Calculated properties

We ran r²SCAN on Y₃Fe₂Ga₉ (space group Immm) and found that its maximum integrated spin magnetization within an atomic sphere is 2.35 μB.
When Ag₆CuF₁₂ (space group P1̄) is calculated with r2SCAN+U, the maximum integrated spin magnetization within an atomic sphere is 0.82 μB.
When Mn₂Pd₆Pt (space group C2/m) is calculated with r²SCAN, the maximum integrated spin magnetization within an atomic sphere is 4.15 μB.
When HfMn₄Ge₆ (space group Fmm2) is calculated with r²SCAN, the maximum integrated spin magnetization within an atomic sphere is 2.21 μB and the ΔE (lowest non-altermagnetic order minus lowest altermagnetic order) is -76 meV per magnetic atom.
When MgTiCu₄ (space group P4/mmm) is calculated with r²SCAN, the maximum integrated spin magnetization within an atomic sphere is 0.39 μB.
When HgMnS₂ (space group R3̄m) is calculated with r²SCAN, the maximum integrated spin magnetization within an atomic sphere is 3.10 μB.
We ran r2SCAN+rVV10 on Cs₂Ag₂PuTe₄ (space group C2/m) and found that its maximum integrated spin magnetization within an atomic sphere is 4.67 μB.
We ran r2SCAN+U on La2ScVO6 (space group P21/c) and found that its maximum integrated spin magnetization within an atomic sphere is 1.50 μB, its mean spin-splitting energy over the uppermost 1 eV of the occupied bands is 0.012 eV, its average spin splitting in the lowest 1 eV of unoccupied states is 0.003 eV and its ΔE (lowest non-altermagnetic order minus lowest altermagnetic order) is 2.5 meV per magnetic atom.